Simulation summary

SnS-type Janus monolayer SiGeS$_2$ having Si–S atoms on the top face and Ge–S atoms on the bottom face, uniform switching path, fixed lattice constants / r2SCAN+rVV10 (remark: not checked against measurements; the gap closes away from the polar form, so it's sensitive to the k-mesh) / switching energy barrier: 914.32 meV per 4-atom cell
monolayer SnSiSSe in the SnS structure (Si, S above, Sn, Se below), uniform switching path, fixed lattice constants / r²SCAN (remark: not checked against measurements; the gap closes away from the polar form, so it's sensitive to the k-mesh) / switching energy barrier: 1001.85 meV per 4-atom cell